Computed values

According to vdW-DF2, Hg3Zn2Se5 in Cm, no. 8 has a calculated band gap E_g of 0.0 eV.